First-principles data

[r²SCAN+U] orthorhombic Rb₂VO₈P₂ in #19: gap slope with pressure = 25.1 meV/GPa, calculated gap slope with log volume = -0.81 eV, calculated least direct gap slope with log volume = -0.92 eV, log moment slope with log volume = 0.05, hydrostatic bulk modulus = 32.5 GPa
[r²SCAN with spin–orbit coupling] Rb3BrCl2 in Immm: valence split off energy = 0.37 eV, valence spin splitting = 0.00 meV, valence spin splitting coefficient α = 0.00 eV Å, conduction spin splitting = 0.00 meV, conduction spin splitting coefficient α = 0.00 eV Å
[r²SCAN] trigonal SnInRh₄Ba₂ in #164: shear modulus = 26.0 GPa, Young's modulus = 69.4 GPa, Poisson ratio = 0.34, density = 7.46 g/cm³, hydrostatic bulk modulus = 64.1 GPa, universal anisotropy index = 3.5
[r²SCAN] K2Zn2TeO6 in C2/m: electrons per atom (filled shells, K 3p) = 5.9, band centre from the valence band top (filled shells, K 3p) = -12.44 eV, electrons per atom (filled shells, Zn 3d) = 9.9, band centre from the valence band top (filled shells, Zn 3d) = -4.34 eV, electrons per atom (filled shells, Te 5s) = 0.7, band centre from the valence band top (filled shells, Te 5s) = -9.26 eV
[HSE06] Cu(VO)2(PO4)2 in P21/c: calculated band gap = 2.77 eV
[r²SCAN] rhombohedral In₂Mg₂Ca₂Sr in #166: bulk modulus = 29 GPa
[r²SCAN+U] orthorhombic Ni₂CaO₄ in #63: mean Bader basin volume (Ca) = 10.3 Å³, mean Bader basin volume (Ni) = 7.8 Å³, mean Bader basin volume (O) = 10.9 Å³
[r²SCAN] Ba4PtCu3 in Pmm2: interband ε2 (3 eV) = 8.4, interband ε2 (5 eV) = 3.3